r2SCAN+U run on La2MgFeO6 in C2/m finished: C11 = 284 GPa, C12 = 91.0 GPa, C13 = 95.7 GPa, C22 = 281 GPa, C23 = 94.0 GPa, C33 = 241 GPa